First-principles data

Formula  Space group  System  Theory  Result  measured
Mg5BeNiO8  Immm  -  PET-MAD-S 1.6 (machine-learned potential)  volume per atom 9.2 Å³/atom  -
ordered CdSe<sub>0.125</sub>Te<sub>0.875</sub>  No. 25  -  r²SCAN  bulk elastic modulus 41 GPa  -
Nb2Re2S5Te3  P3m1  -1% biaxial strain in the (0001) plane  HSE06+D3(BJ)  calculated VBM–CBM gap 0.00 eV  -
Ta<sub>8</sub>W  No. 139  -  SevenNet-l3i5 (machine-learned potential)  volume per atom 18.1 Å³/atom  -
FeIr<sub>4</sub>In<sub>3</sub>  No. 123  +2.4% equibiaxial strain in (001)  LDA  volume per atom 15.5 Å³/atom  -
Pt<sub>3</sub>Au  No. 65  -  r²SCAN  volume per atom 15.8 Å³/atom  -
L12 FePd<sub>3</sub>  -  pressurized to 7.5 GPa  HSE06  calculated VBM–CBM gap 0.00 eV  FePd3 (Pm-3m) at ambient pressure: band gap = 0 eV (a metal, no gap)
Nb3CrC3  R3m  -0.75% biaxial strain in the (0001) plane  PET-MAD-S 1.6 (machine-learned potential)  total energy per atom referenced to zero strain 1.807 meV atom⁻¹; mean biaxial stress (tension positive) -3.284 GPa  -
Hg3MgS4  Amm2  -  SOGGA11  directionally averaged hole effective mass (harmonic mean) 0.344 mₑ; polycrystalline shear modulus in the Voigt-Reuss-Hill approximation 19.28 GPa; E<sub>VRH</sub> 50.03 GPa; ν (Hill average) 0.298; longitudinal wave velocity of the polycrystalline aggregate 3.432 km s⁻¹  -
Ag<sub>5</sub>In<sub>2</sub>Sn<sub>2</sub>  No. 164  pressurized to 0.5 GPa  SG4  volume per atom 20.1 Å³/atom  -
Zr<sub>4</sub>SiN<sub>5</sub>  No. 166  -  BEEF-vdW  ΔH<sub>f</sub> -1.20 eV per atom  -
C30H18  P21/c  at 6 GPa  HSE06+D3  calculated min. direct gap 2.855 eV  -
YNiGeSi  No. 63  -  r2SCAN-L  density of states within about 0.2 eV of the Fermi energy 0.357 states/eV per atom  -
Au<sub>2</sub>Se  No. 164  -  PBEsol  volume per atom 19.5 Å³/atom  -
TaW<sub>3</sub>Cu<sub>2</sub>  No. 65  uniaxial strain ∥ [010]: +1.5%  PBEsol  volume per atom 14.8 Å³/atom  -
Ta<sub>2</sub>Au<sub>9</sub>Ni  No. 123  -  r²SCAN  ΔH<sub>f</sub> 0.22 eV per atom  -